Computed values

formula  system  method  remark  electron barrier (interface that the polarization points away from) [eV]  electron barrier (interface that the polarization points toward) [eV]  hole barrier (interface that the polarization points away from) [eV]  hole barrier (interface that the polarization points toward) [eV]
a shorted capacitor of polar (Pca21) Hf0.5Zr0.5O2 (001) between Mo(110) electrodes  8 cation planes thick, ordered alloy, bcc Mo strained to fit the film, abrupt single-domain model, polarization counted from cubic fluorite, with Y in place of all the outermost cations and 1/2 O removed for each outermost cation at its top interface, polarized toward the top interface  HSE06 band edges on the r2SCAN+rVV10 line-up  this method missed its lab check  1.91  1.28  3.83  4.46
orthorhombic (Pca2_1) Hf0.5Zr0.5O2(001) ferroelectric capacitor with Ti-terminated TiB2(0001) electrodes at zero bias  film thickness 8 cation planes, chemically ordered alloy, AlB2-structured TiB2 strained in-plane to match the film, atomically sharp interfaces, single-domain state, P measured from cubic fluorite  TASK on r2SCAN+rVV10 geometries  the same calculation in HSE06 missed its lab check; a band edge is near the Fermi level in r2SCAN+rVV10, so carriers may spill into the film  0.96  0.08  4.36  5.24
Hf/o-HfO2/Hf stack in short circuit ((001)-oriented Pca2_1 film, (0001)-oriented metal)  8 cation monolayers, misfit taken up by straining the hcp Hf, atomically abrupt interfaces, no domain walls, polarization referred to the cubic fluorite structure  PBEsol with a finer k-mesh on r2SCAN+rVV10 geometries  the same calculation in HSE06 missed its lab check; the electrode is strained by up to 5.6%  1.02  1.45  3.39  2.97
short-circuited CoSi2(001)/Hf0.5Zr0.5O2(001)/CoSi2(001) capacitor with a ferroelectric Pca2_1 film and Si-terminated electrodes  abrupt-interface monodomain model, ordered alloy, film thickness of 10 cation sheets, CoSi2 in the fluorite structure epitaxially strained to the film, P vs. cubic fluorite  RPBE on r2SCAN+rVV10 geometries  the same calculation in HSE06 missed its lab check; the electrode is strained by up to 5.1%  1.38  1.34  2.75  2.79
short-circuited TiC(001)/KNbO3(001)/TiC(001) heterostructure with KNbO3 in the tetragonal P4mm phase  16 cation planes thick, ending in NbO2 below and KO above, rock-salt TiC strained to fit the film, abrupt single-domain model, polarized away from the top interface  TASK on r2SCAN+rVV10 geometries  the same calculation in HSE06 missed its lab check; the electrode is strained by up to 8.1%; sensitive to the k-mesh; carriers spilled into the film in r2SCAN+rVV10, so barriers and fields reflect a pinned band edge, not the interface  0.34  -0.53  2.09  2.96
W/o-Hf0.5Zr0.5O2/W stack in short circuit ((001)-oriented Pca2_1 film, (110)-oriented metal)  t = 8 cation layers, ordered alloy, bcc W strained to film, monodomain, abrupt interfaces, P = 0 for cubic fluorite, +1/2 N per outermost cation at top interface, P down (away from top)  TASK on r2SCAN+rVV10 geometries  the same calculation in HSE06 missed its lab check  2.17  2.28  3.18  3.07
orthorhombic (Pca2_1) Hf0.5Zr0.5O2(001) ferroelectric capacitor with Ti-terminated TiN(111) electrodes at zero bias  8 cation layers thick, ordered alloy, rock-salt TiN strained to match the film, abrupt interfaces, single domain, polarization referenced to cubic fluorite, 1/2 extra N per outermost cation at the top interface, polarization pointing toward that interface  spin-polarized r2SCAN+rVV10 on geometries relaxed without spin  the same calculation in HSE06 missed its lab check; a band edge is near the Fermi level in r2SCAN+rVV10, so carriers may spill into the film  0.76  0.32  3.82  4.26
RuO2/GaN/RuO2 stack in short circuit ((0001)-oriented wurtzite film, O-terminated (101) electrodes)  8-cation-layer single-domain film, rutile-type RuO2 coherently strained to it  spin-polarized r2SCAN+rVV10 on geometries relaxed without spin  the same calculation in HSE06 missed its lab check; the electrode is strained by up to 5.2%; an electrode reconstructed; an interface reacted; in GaN, electron barriers came out too high and hole barriers too low  1.64  0.82  0.71  1.53
a shorted capacitor of wurtzite AlN (0001) between SrO-ended SrVO3(001) electrodes  8 cation planes thick, cubic perovskite SrVO3 strained to fit the film, single domain  RPBE on r2SCAN+rVV10 geometries  the same calculation in HSE06 missed its lab check; an electrode reconstructed; an interface reacted; sensitive to spin; a band edge is near the Fermi level in r2SCAN+rVV10, so carriers may spill into the film  4.07  0.02  0.10  4.16
(0001)-oriented wurtzite AlN between shorted (111)-oriented copper electrodes  8 cation planes in the film, lattice mismatch taken up by straining the fcc copper, sharp-interface monodomain model  r2SCAN+rVV10  the same calculation in HSE06 missed its lab check  3.19  2.80  1.73  2.12
a shorted capacitor of tetragonal (P4mm) PbTiO3 (001) between Pt(001) electrodes  17 cation planes thick, ending in TiO2, at -3% biaxial strain, fcc Pt strained to fit the film, abrupt single-domain model  PBEsol on r2SCAN+rVV10 geometries  the same calculation in HSE06 missed its lab check  1.13  1.36  0.63  0.40
orthorhombic (Pca2_1) HfO2(001) ferroelectric capacitor with Ta-terminated TaC(111) electrodes at zero bias  8 cation layers, rock-salt TaC strained to match the film, abrupt interfaces, single domain, polarization referenced to cubic fluorite  TASK on r2SCAN+rVV10 geometries  the same calculation in HSE06 missed its lab check  1.82  2.47  4.05  3.40